underdense amorphous InGaZnO₄ of density 4.75 g/cm³, O atom (bonded to 2 In and 1 Ga; 3.04 Å from the defect) at an O vacancy (charge 0; the missing O was bonded to 1 In, 1 Ga and 1 Zn; nearest metals Ga at 1.5 Å, In at 1.9 Å, Zn at 2.2 Å, Ga at 3.3 Å and Ga at 3.4 Å) by LAK on r2SCAN geometries (remark: such values missed their lab check; a learned potential made the glass) => ¹⁷O quadrupole coupling constant (C_Q) 5.30 MHz
amorphous mixed oxide of indium, gallium and zinc in the atomic proportions 2:3:1, O atom (bonded to 2 In, 1 Ga and 1 Zn at 1.86 to 2.25 Å), non-defective cell, melt-quench realization 2 by HSE06 on r2SCAN geometries (remark: such values missed their lab check; a learned potential made the glass) => ¹⁷O quadrupole coupling constant (C_Q) 3.38 MHz
amorphous mixed oxide of indium, gallium and zinc in the atomic proportions 1:3:2, O atom (bonded to 1 In and 2 Zn at 1.94 to 2.10 Å), non-defective cell, melt-quench realization 1 by LAK on r2SCAN geometries (remark: such values missed their lab check; a learned potential made the glass) => ¹⁷O quadrupole coupling constant (C_Q) 2.83 MHz
a-In-Ga-O (cation ratio In:Ga = 3:1), O atom (bonded to 2 In and 1 Ga; 1.57 Å from the defect) at an O vacancy (charge +2; the missing O was bonded to 1 In and 2 Ga; nearest metals Ga at 2.1 Å, In at 2.3 Å, Ga at 2.8 Å, In at 3.4 Å and Ga at 3.4 Å) by LAK on r2SCAN geometries (remark: such values missed their lab check; a learned potential made the glass; includes a lasting rearrangement of the glass) => ¹⁷O quadrupole coupling constant (C_Q) 4.89 MHz
amorphous In-Ga-Zn oxide (In:Ga:Zn = 5:1:3), O atom (bonded to 2 In and 1 Zn at 1.99 to 2.09 Å), defect-free, quenched sample 1 by DFT-r2SCAN (remark: such values missed their lab check; a learned potential made the glass) => ¹⁷O quadrupole coupling constant (C_Q) 4.25 MHz, asymmetry parameter of the nuclear quadrupole interaction 0.68
a-In-Ga-O (cation ratio In:Ga = 1:5), O atom (of a hydroxyl; neighbours Ga at 1.98 Å (which has 5 O), In at 2.29 Å (5 O), In at 2.57 Å (4 O); H at 0.976 Å; 0.98 Å from the defect) at interstitial H (charge -1; as a hydroxyl; nearest metals Ga at 2.6 Å, Ga at 2.6 Å, In at 2.8 Å, Ga at 3.1 Å and Ga at 3.1 Å) by HSE06 on r2SCAN geometries (remark: such values missed their lab check; a learned potential made the glass; metals trap two of the electrons, and in HSE06 such forms are almost never as stable as charge +1) => ¹⁷O quadrupole coupling constant (C_Q) -5.82 MHz, asymmetry parameter of the nuclear quadrupole interaction 0.66
amorphous mixed oxide of indium, gallium and zinc in the atomic proportions 10:1:1, O atom (bonded to 3 In at 2.06 to 2.19 Å), non-defective cell, melt-quench realization 2 by LAK on r2SCAN geometries (remark: such values missed their lab check; a learned potential made the glass) => ¹⁷O quadrupole coupling constant (C_Q) 5.43 MHz
amorphous In2O3, O atom (bonded to 4 In; 2.78 Å from the defect) (the lower in coupling of 2 such) at interstitial H (charge -1; as H on metal; nearest metals In at 1.8 Å, In at 2.3 Å, In at 2.5 Å, In at 2.5 Å and In at 3.2 Å) by LAK on r2SCAN geometries (remark: such values missed their lab check; a learned potential made the glass; usually not the lowest form at this charge) => ¹⁷O quadrupole coupling constant (C_Q) 2.45 MHz
a-In-Zn-O (cation ratio In:Zn = 1:2), O atom (bonded to 1 In and 3 Zn; 3.44 Å from the defect) at an O vacancy (charge +2; the missing O was bonded to 4 In; nearest metals In at 2.1 Å, In at 2.2 Å, In at 2.4 Å, In at 2.8 Å and Zn at 3.0 Å) by LAK on r2SCAN geometries (remark: such values missed their lab check; a learned potential made the glass; includes a lasting rearrangement of the glass) => ¹⁷O quadrupole coupling constant (C_Q) 3.03 MHz
amorphous mixed oxide of indium, gallium and zinc in the atomic proportions 1:1:2, O atom (bonded to 2 In and 2 Zn; 2.04 Å from the defect) at an O vacancy holding one H (charge -1; as H on metal; the missing O was bonded to 2 In and 2 Zn; nearest metals In at 1.7 Å, Zn at 1.9 Å, Zn at 2.0 Å, Zn at 2.6 Å and Zn at 3.3 Å) by DFT-r2SCAN (remark: such values missed their lab check; a learned potential made the glass; it may ionize in a larger cell; metals trap two of the electrons, and in HSE06 such forms are almost never as stable as charge +1; includes a lasting rearrangement of the glass) => ¹⁷O quadrupole coupling constant (C_Q) 1.75 MHz, asymmetry parameter of the nuclear quadrupole interaction 0.47
amorphous In-Ga-Zn oxide (In:Ga:Zn = 3:1:2), O atom (bonded to 2 In and 1 Zn; 3.80 Å from the defect) at an O vacancy holding one H (charge +1; as H on metal; the missing O was bonded to 3 In and 1 Zn; nearest metals Zn at 1.7 Å, In at 2.2 Å, In at 2.5 Å, In at 2.6 Å and In at 3.4 Å) by DFT-r2SCAN (remark: such values missed their lab check; a learned potential made the glass; includes a lasting rearrangement of the glass) => ¹⁷O quadrupole coupling constant (C_Q) 5.50 MHz, asymmetry parameter of the nuclear quadrupole interaction 0.85
amorphous mixed oxide of indium, gallium and zinc in the atomic proportions 2:2:1, O atom (bonded to 1 Ga and 2 Zn at 1.84 to 1.92 Å), non-defective cell, melt-quench realization 8 by LAK on r2SCAN geometries (remark: such values missed their lab check; a learned potential made the glass) => ¹⁷O quadrupole coupling constant (C_Q) 4.36 MHz
a-In-Ga-O (cation ratio In:Ga = 1:1), O atom (bonded to 3 Ga at 1.81 to 1.94 Å), non-defective cell, melt-quench realization 2 by HSE06 on r2SCAN geometries (remark: such values missed their lab check; a learned potential made the glass) => ¹⁷O quadrupole coupling constant (C_Q) 6.03 MHz
amorphous mixed oxide of indium, gallium and zinc in the atomic proportions 3:1:1, O atom (bonded to 3 In and 1 Ga; 3.09 Å from the defect) at an O vacancy holding one H (charge +1; as H on metal; the missing O was bonded to 3 In; nearest metals In at 2.1 Å, In at 2.1 Å, In at 2.1 Å, Ga at 3.5 Å and In at 3.8 Å) by LAK on r2SCAN geometries (remark: such values missed their lab check; a learned potential made the glass) => ¹⁷O quadrupole coupling constant (C_Q) -1.78 MHz
amorphous mixed oxide of indium, gallium and zinc in the atomic proportions 5:1:6, O atom (bonded to 4 Zn; 3.05 Å from the defect) at an O vacancy holding one H (charge -1; as H on metal; the missing O was bonded to 2 In and 2 Zn; nearest metals Zn at 1.9 Å, In at 2.1 Å, In at 2.1 Å, Zn at 2.5 Å and In at 3.2 Å) by HSE06 on r2SCAN geometries (remark: such values missed their lab check; a learned potential made the glass; it may ionize in a larger cell; metals trap two of the electrons, and in HSE06 such forms are almost never as stable as charge +1) => ¹⁷O quadrupole coupling constant (C_Q) -1.52 MHz
amorphous mixed oxide of indium, gallium and zinc in the atomic proportions 1:2:1, O atom (bonded to 3 Ga; 3.99 Å from the defect) at interstitial H (charge +1; as a hydroxyl; nearest metals Ga at 2.5 Å, In at 2.7 Å, Zn at 2.7 Å, In at 2.9 Å and Ga at 2.9 Å) by LAK on r2SCAN geometries (remark: such values missed their lab check; a learned potential made the glass) => ¹⁷O quadrupole coupling constant (C_Q) 5.39 MHz